DFT results

crystal, system, functional, remark, "Si solution energy E_sol (α-cristobalite as source, monoclinic ZrO2 as by-product) [eV per Si]", vacuum-level offset of the doped film minus that of the undoped film (dopant-side face relative to the opposite face) [eV]
a free-standing (101) film of 6 cation layers cut from tetragonal (P42/nmc) ZrO2, "indexed on a 3.6 × 3.6 × 5.2 Å cell, 1×2 cell, bare, doped with 1 Si for Zr per 91 Å² cell, dopants in the outermost cation layer", LDA on r2SCAN+rVV10 geometries, not checked against measurements, 0.630, 0.40